{"compound": "Ba/Ta-codoped Hf0.5Zr0.5O2 in the antipolar Pbca phase, 3.12 cation% Ba and 6.25 cation% Ta", "system": "stress-free, one quasi-random Zr15Hf14Ta2BaO64 cell", "method": "DFT (r2SCAN)", "remark": "not checked against measurements", "theoretical band gap (counting any defect levels) [eV]": 3.74}
{"compound": "bilayer WSi2N4 in the parallel AbBcBbA BcCaCcB configuration", "system": "at -2% biaxial strain, sites lettered from the bottom, anions in capitals", "method": "optB86b-vdW", "remark": "not checked against measurements", "theoretical band gap [eV]": 2.39}